Calculated properties

Y3ScGa2N6 (space group Pmmm)
functional: r2SCAN
ρ: 5.801 g/cm3
nearest-neighbor distance averaged over all atoms: 2.323 Å
lattice parameter a: 3.318 Å
unit cell dimension b: 4.662 Å
c lattice constant: 9.903 Å
average distance from the Ga site to its 6 nearest neighbors: 2.334 Å

GaB2AsSb2 (space group Imm2)
functional: r2SCAN
ρ: 5.788 g/cm3
nearest-neighbor distance averaged over all atoms: 2.215 Å
lattice parameter a: 3.805 Å
unit cell dimension b: 11.33 Å
c lattice constant: 5.453 Å
average distance from the B site to its 4 nearest neighbors: 2.255 Å